formula; space group; case; theory; remark; result
TeSe; P4/mmm; -; DFT (r2SCAN); -; average volume per atom 28.0 Å^3/atom
HgIn2; I4/mmm; -; DFT-PBEsol; doubtful; "a 3.424 Å; c 12.61 Å"
SmPtSi3; No. 42; -; DFT-PBE; doubtful: the pseudopotential, basis or grid may have caused an error; largest single-site spin moment (m_max) 5.385 Bohr magnetons
Ge3Si; R3m; (11-20) surface, 7.9 Å film, hydrogen-capped; PBEsol+D3(BJ)-ATM; -; ionization energy 4.41 eV
HfWO4; No. 4; -; DFT-PBE; -; average volume per atom 11.1 Å^3/atom
WP2 (100); No. 12; film thickness 11.1 Å; PET-OMAD-S (machine-learned potential); -; γ_surf 1.70 J m⁻²
CaCd2P2; P-3m1; (11-20) surface, 4.3 Å film; DFT (r2SCAN); -; ionization energy 4.80 eV
In2AlAs2Sb (100); No. 44; film thickness 8.5 Å; DFT (r2SCAN); -; conduction band minimum below the vacuum level 3.83 eV
WSiC2 (11-20); No. 186; film thickness 7.8 Å; DFT (r2SCAN); -; vacuum work function 4.66 eV
ordered TiSi0.5Ge0.5; No. 47; neutral H interstitial defect, supercell size: 32 atoms, reference: pure elements; DFT (r2SCAN); doubtful: it includes the strain energy of another functional's geometry; energy of formation 0.83 eV
IrCoCdSi (110); No. 99; film thickness 8.0 Å; optB88-vdW; -; net magnetic moment μ 0.16 μB per atom
ordered Zn0.5Cd0.5Se; No. 115; -; PBE+D3(BJ); -; "maximum zone-centre vibrational frequency of the computational cell 223.6 cm^-1; ΔE_mix vs. F-43m CdSe and F-43m ZnSe 6.852 meV atom⁻¹"